zinc-blende GaN
functional: DFT-PBE
energy relative to the wurtzite structure: 5.24 meV/atom

rock-salt CdS (Fm-3m)
functional: AM05
energy relative to the wurtzite structure: 122.3 meV/atom

InN (P6₃/mmc)
functional: rSCAN
remark: doubtful: it includes the strain energy of another functional's geometry
energy relative to the wurtzite structure: 366.1 meV/atom